Compound; Space group; Theory; Result
Ti₄CuZnC₂; No. 187; DFT-r2SCAN; states at the Fermi level 0.56 per eV per atom
Hf₄CS₅; No. 12; DFT-r2SCAN; volume 18.8 Å³/atom
Cs3KTh2S6; C2/m; r2SCAN+rVV10; "nearest neighbours (Th–S) 2.62 Å; nearest neighbours (K–S) 3.13 Å; nearest neighbours (Cs–S) 3.37 Å"
C₂₈H₂₈Br₂N₂O₁₂; No. 2; DFT-HSE06; calculated band gap 3.08 eV